DFT results

Calculations on Ge2Sn3Si2C (Amm2) with SCAN+rVV10 yield a mean density of states in a window of roughly ±0.4 eV centred on E_F of 0.258 states/eV per atom.